{"compound": "Mg2HgZnO4", "space_group": "P4mm", "system": "P4mm order with 29% unlike pairs", "method": "MACE-MPA-0 (machine-learned potential)", "volume [Å³ per atom]": 11.8}